[r2SCAN] Hf6MoAl [I4/mmm]: a-axis length = 4.566 angstrom, lattice parameter c = 15.64 angstrom, density ρ = 12.16 g/cm3, average nearest-neighbour interatomic distance = 2.946 angstrom, minimum distance between any two atoms = 2.885 angstrom
[HSE06] CaTl3 [Pm-3m], (311) surface, 4.3 Å film (remark: doubtful: it includes the strain energy of another functional's geometry): surface energy γ = 0.54 J/m2
[PET-OMat-S (machine-learned potential)] hexagonal Y3Ca [P-6m2, #187]: average volume per atom = 34.5 Å³/atom
[HISS+SOC] monoclinic HfCu2Sr2Se5(010) [C2/m, #12], 4.0 Å thick film: calculated E_gap = 3.17 eV
[PET-OMat-S+D3(BJ) (machine-learned potential)] monoclinic Ga3InSe3S [Pm, #6], two-dimensional crystal, 2L: cleavage energy = 0.30 J/m2
[HISS] orthorhombic P4N6O(010) [Pnnm, #58], 10.3 Å thick film: calculated Eg (direct) = 4.705 eV
[HSE06+D3] tetragonal BiYO2I2 [P4mm, #99], two-dimensional crystal, 1L: average nearest-neighbour interatomic distance = 2.630 angstrom, geometric thickness (center to center of the outermost atoms) = 6.086 angstrom, a-axis length = 3.938 angstrom
[HSE06] MgNi4As2 [P42/mnm], (001) surface, 7.3 Å film: density of states within about 0.2 eV of the Fermi energy = 0.559 states/eV per atom